{"compound": "tetragonal Ti4MoC4", "space_group": "I4/m, No. 87", "system": "(101) facet, outermost layer Ti, subsurface C and Ti", "method": "r²SCAN", "surface energy [J m-2]": 2.7}
{"compound": "monoclinic Mn5O8", "space_group": "C2/m, No. 12", "system": "(110) facet, outermost layer O, subsurface O and Mn", "method": "r²SCAN+U", "surface energy [J m-2]": 1.1}